Q: What does rVV10 give for BaPd2BiAs [P4mm] (remark: doubtful: it includes the strain energy of another functional's geometry)?
A: The mixing enthalpy with respect to P4/mmm BaPd2As2 and P4/mmm BaPd2Bi2 is -4.864 meV/atom.